First-principles data

compound & case & theory & remark & result \\
\hline
an extra Cl atom in amorphous Ta50C25N25 & in one cell, at the most stable site, with nearby atoms Ta 2.49, Ta 2.53, Ta 3.08 Å away & r2SCAN meta-GGA & a most stable site has a host atom moved to another place, and a lower one may have been missed; a learned potential made the glass & lowest of the three normal-mode frequencies of chlorine in a rigid host 174 cm-1; Cl local vibrational mode (LVM) frequency (middle of three, fixed host) 244 cm-1; vibrational frequency ν_max of Cl (highest of 3 modes, fixed host) 277 cm-1 \\
subsurface Cl interstitial at the Si-terminated Mo₃Si(110) surface & energetically most favourable site 2.15–4.3 Å into the slab, at 1.5 Cl atoms per square nanometre & rev-vdW-DF2 & - & lowest of the three Cl normal-mode frequencies in a rigid host 245 cm-1; median of the three chlorine vibration frequencies in the rigid-lattice approximation 357 cm-1; vibrational wavenumber of Cl in the frozen host (highest of its three modes) 433 cm-1 \\
subsurface interstitial Cl under the Si-terminated NbSi2(10-12) surface & 1.0 Cl atoms/nm², most stable site up to 2.15 Å deep & rev-vdW-DF2 & a host atom moved far off its site; metastable, as a structure with a displaced host atom lies over 1 eV lower & lowest of the three Cl normal-mode frequencies in a rigid host 189 cm-1; median of the three chlorine vibration frequencies in the rigid-lattice approximation 246 cm-1; vibrational wavenumber of Cl in the frozen host (highest of its three modes) 394 cm-1 \\
single Cl atom inserted into amorphous Ti₃₅Al₁₅N₅₀ & in one cell, at the most stable site, with nearby atoms Al 2.30, Ti 2.59, Ti 2.60, Al 2.77 Å away & r2SCAN meta-GGA & a most stable site has a host atom moved to another place, and a lower one may have been missed; a learned potential made the glass & lowest of the three normal-mode frequencies of chlorine in a rigid host 179 cm-1; Cl local vibrational mode (LVM) frequency (middle of three, fixed host) 237 cm-1; vibrational frequency ν_max of Cl (highest of 3 modes, fixed host) 296 cm-1 \\